The reaction [C5H9O2]* + HfCl4 → Cl* + [C5H9O2]HfCl3* at a full inhibitor layer of pivalic acid (bound by tBuCOOH → C5H9O2* + ½ H2; 3.8 per nm²) on bare Ru(0001) (1.57 nm² cell) was studied in rev-vdW-DF2//r2SCAN+rVV10 (remark: not checked against measurements; the top may be a constrained point on the way into the layer), where its transition-state energy (relative to the separated reactants) equals 0.67 eV.
Within rev-vdW-DF2//r2SCAN+rVV10, the reaction MoO2(acac)2 → MoO2(acac)* + acac* (MoO2(acac)2 = bis(acetylacetonato)dioxomolybdenum) on clean W(110) surface (A = 1.48 nm² per cell) (remark: r2SCAN+rVV10 missed its lab check on barriers; a higher saddle may lie on the way; other bonds change too) is found to have a transition-state energy (relative to the separated reactants) of -4.77 eV.
Within optB88-vdW//r2SCAN+rVV10, the reaction O-H* + MoO2Cl2 → O-MoO2Cl* + HCl at a full inhibitor layer of butanoic acid (bound by nPrCOOH + OH* → C4H7O2* + H2O; 3.4 per nm²) on amorphous SiO2 with 4.1 OH/nm² (A = 1.45 nm² per cell) (remark: not checked against measurements; an unconfirmed saddle; one patch of a glass that a learned potential made; the slab has a lower form) is found to have a transition-state energy (relative to the separated reactants) of 0.76 eV and an activation barrier (from the adsorbed state) of 1.66 eV.
The reaction Ru(tmm)(CO)3 → Ru(tmm)(CO)2* + CO (Ru(tmm)(CO)3 = tricarbonyl(trimethylenemethane)ruthenium) at a full inhibitor layer of methanesulfonic acid (bound by MeSO3H + NH2* → CH3SO3* + NH3; 3.4 per nm²), less one molecule per cell, on a-Si3N4 surface bearing 4.3 NH2 groups and 4.3 NH groups per nm² (A = 1.16 nm² per cell) was studied in optB88-vdW//r2SCAN+rVV10 (remark: not checked against measurements; an unconfirmed saddle; its edge-sharing tetrahedra may be unusually reactive; one patch of a glass that a learned potential made; the slab has a lower form), where its transition-state energy (relative to the separated reactants) equals 1.03 eV, its activation barrier (from the adsorbed state) equals 1.87 eV and its shift of the transition-state energy by the inhibitor (inhibited less uninhibited surface, each at its best site) equals 0.32 eV.
Within HSE06-D3(BJ)//r2SCAN+rVV10, the reaction O-H* + MoCl5 → O-MoCl4* + HCl at a full inhibitor layer of pyrrole (bound by pyrrole + OH* → C4H4N* + H2O; 2.7 per nm²) on amorphous Al2O3 with 7.2 OH per nm² (1.11 nm² cell) (remark: not checked against measurements; from a constrained structure, not a true saddle; its electronic state is in doubt; one patch of a glass that a learned potential made; the slab has a lower form; the true top may be higher) is found to have a transition-state energy (relative to the separated reactants) of -1.00 eV, an activation barrier (from the adsorbed state) of 0.72 eV and a shift of the transition-state energy by the inhibitor (inhibited less uninhibited surface, each at its best site) of 0.45 eV.